{"compound": "low-density amorphous structure of InGaZnO₄ at 5.53 grams per cubic centimetre", "system": "In atom (bonded to 5 O; 3.64 Å from the defect) at an O vacancy (charge 0; the missing O was bonded to 1 In, 1 Ga and 1 Zn; nearest metals Ga at 1.6 Å, In at 1.8 Å, Zn at 1.9 Å, Zn at 3.1 Å and Zn at 3.1 Å)", "method": "r²SCAN", "remark": "not checked against measurements; a learned potential made the glass; includes a lasting rearrangement of the glass; with the core hole its sign may differ", "initial-state In 1s core-level binding energy shift relative to the In average in the defect-free film [eV]": -0.35, "initial-state indium 1s core-electron binding energy minus that of the same atom without the defect [eV]": -0.10}